Computed values

compound	symmetry	theory	wavenumber of the lowest-lying optical phonon at the Brillouin zone centre (negative if imaginary) [cm-1]
RuLaSi2	Cmcm, #63	r2SCAN	97.50
Zn6Si2NF	Fm-3m	PET-MAD-S 1.6 (machine-learned potential)	-184.1